Simulation summary

With rev-vdW-DF2//r2SCAN+rVV10, we obtain for SiH2/fluorinated m-HfO2(-111) (18.3 F nm⁻²) (molecularly adsorbed at 0.76 per nm²) (remark: not checked against measurements; the surface is metastable, as it has a lower form; a bond of the surface opens) an adsorption energy, negative when adsorption is favourable of -1.18 eV.
Calculations on MoCl4 adsorbed on Mo(110) with an B precoverage of 23.2 nm⁻² (1.12 nm² surface supercell) with r2SCAN+rVV10//rev-vdW-DF2 (remark: the same calculation in rev-vdW-DF2 missed its lab check on clean surfaces; an adsorbed state may be short-lived) yield a surface binding energy of the adsorbate, Eb (negative if bound) of -3.65 eV.
With HSE06-D3//r2SCAN+rVV10, we obtain for NH2 adsorbed on fluorinated wurtzite ZnO(10-10), with 11.9 F per nm² (coverage 0.75 per nm², intact) (remark: not checked against measurements; the program warned about an electronic state; the gap nearly closes, so it's sensitive to the cell and method; the surface is metastable, as it has a lower form; a bond of the surface opens) an adsorption energy, negative when adsorption is favourable of -0.18 eV.
Calculations on benzotriazole adsorbed on Si(100)-(2×1), with one H on each dimer atom (molecularly adsorbed at 0.85 per nm²) with r2SCAN+rVV10 (remark: not checked against measurements) yield an adsorption energy, negative when adsorption is favourable of -0.40 eV.
Calculations on SiMe3Cl adsorbed on bare α-quartz SiO2(0001), closed by siloxane bridges (molecularly adsorbed at 0.70 per nm²) with rev-vdW-DF2//r2SCAN+rVV10 (remark: not checked against measurements) yield an adsorption energy, negative when adsorption is favourable of -0.32 eV.
With rev-vdW-DF2//r2SCAN+rVV10, we obtain for AuMe3(PMe3) adsorbed on hydroxylated α-Al2O3(0001), with 15.3 bridging OH per nm² (molecularly adsorbed at 0.73 per nm²) (remark: not checked against measurements) an adsorption energy, negative when adsorption is favourable of -0.95 eV.
Calculations on ZnMe2 adsorbed on amorphous InGaZnO4 with 6.9 OH per nm² (coverage 0.86 per nm², intact) with rev-vdW-DF2//r2SCAN+rVV10 (remark: not checked against measurements; one small patch, and a learned potential made the glass; the surface is metastable, as it has a lower form) yield an adsorption energy, negative when adsorption is favourable of -0.70 eV.
With optB88-vdW//rev-vdW-DF2, we obtain for RuCp2 adsorbed on Ru(0001) precovered with 1.3 (Cp) per nm² (1.59 nm² cell) (remark: the same calculation in rev-vdW-DF2 missed its lab check on clean surfaces) a surface binding energy of the adsorbate, Eb (negative if bound) of -0.90 eV.
With ωB97M-V//r2SCAN+rVV10, we obtain for RuCp2 adsorbed on hydroxylated bixbyite In2O3(111), with 3.4 bridging OH per nm² (molecularly adsorbed at 0.56 per nm²) (remark: not checked against measurements) an adsorption energy, negative when adsorption is favourable of -1.00 eV.
With rev-vdW-DF2, we obtain for CO adsorbed on bare Ti(0001) (coverage 0.84 per nm², intact) (remark: the same calculation in r2SCAN+rVV10 missed its lab check; the program warned about an electronic state) an adsorption energy, negative when adsorption is favourable of -3.54 eV.
Calculations on SiCl2/Ge(100)-p(2×2), clean surface with buckled dimers (molecularly adsorbed at 0.78 per nm²) with r2SCAN+rVV10 (remark: this method missed its lab check) yield an adsorption energy, negative when adsorption is favourable of -2.26 eV.
With RPBE//rev-vdW-DF2, we obtain for surface-bound MoO2Cl on (10-11)-oriented hexagonal MoSi2 with silicon termination (remark: the same calculation in rev-vdW-DF2 missed its lab check) a surface binding energy of the adsorbate, Eb (negative if bound) of -3.24 eV and a formation energy taking Mo(s), HCl(g), H2O(g) and H2(g) as the reference states of -1.94 eV.
Calculations on H2S adsorbed on TiN(111) with a full monolayer of NH at the next N lattice sites (molecularly adsorbed at 1.08 per nm²) with rev-vdW-DF2 (remark: not checked against measurements; an idealized termination) yield an adsorption energy, negative when adsorption is favourable of -0.22 eV.
Calculations on TaCl5 adsorbate on dimerized Si0.5Ge0.5(100), 2×1 reconstruction, every dimer atom carrying exactly one H (molecularly adsorbed at 0.82 per nm²) with ωB97M-V//r2SCAN+rVV10 (remark: not checked against measurements; one random arrangement of the alloy) yield an adsorption energy, negative when adsorption is favourable of -0.89 eV.
Calculations on NMe3 adsorbed on bare CoSi2(111), ending in a Si-Co-Si trilayer (coverage 0.91 per nm², intact) with r2SCAN+rVV10 (remark: not checked against measurements) yield an adsorption energy, negative when adsorption is favourable of -1.45 eV.
Calculations on Hf(OiPr)4 adsorbed on amorphous Si3N4 with 4.3 NH2 and 4.3 NH per nm² (molecularly adsorbed at 0.43 per nm²) with HSE06-D3//r2SCAN+rVV10 (remark: not checked against measurements; partly dissociated, with a bond stretched by over 18%; one small patch, and a learned potential made the glass; counts from the monomer, though the vapour can be largely dimers; the surface is metastable, as it has a lower form; a bond of the surface opens) yield an adsorption energy, negative when adsorption is favourable of -2.06 eV.